1. Ni2SnZr2 [#136], (112) slab, nonmagnetic calculation: r2SCAN surface formation energy 1.80 J/m²
2. Ba2ZnWO6 (barium zinc tungstate) [#225], (331) slab: r2SCAN surface formation energy 1.09 J/m²
3. Be2Ge2SbAs3 [C2], (011) surface: r2SCAN (remark: may be polar) surface formation energy 0.94 J/m²
4. Se26Zn27 [#216], (110) slab: r2SCAN surface formation energy 0.38 J/m²
5. ε-Cu3Sn [Pmmn], (100) surface: r2SCAN+rVV10 surface formation energy 1.25 J/m²
6. As2GeO5 [#4], (10-1) slab: r2SCAN surface formation energy 0.10 J/m²
7. CoSiTa [#62], (210) slab, nonmagnetic calculation: PBEsol surface formation energy 2.88 J/m²
8. AlNb6Tc7 [#148], (01-12) slab: r2SCAN surface formation energy 3.12 J/m²
9. Ir4KO24Sr7Ta4 [#81], (100) slab: r2SCAN surface formation energy 1.36 J/m²
10. L12 FePd3, (110) slab: r2SCAN surface formation energy 1.86 J/m²
11. Pt2AuAl [P4/mbm], (101) surface: r2SCAN surface formation energy 1.65 J/m²
12. C49-titanium disilicide, (151) slab: PBEsol surface formation energy 1.93 J/m²
13. Mo2S6Si [#39], (140) slab: r2SCAN+rVV10 surface formation energy 0.68 J/m²
14. As3InO12Sc2 [#74], (010) slab: r2SCAN surface formation energy 0.65 J/m²
15. CuGaMg2Se4 [#121], (211) slab: r2SCAN surface formation energy 0.58 J/m²
16. D019 YAl3 [P63/mmc], (20-21) surface: r2SCAN surface formation energy 1.31 J/m²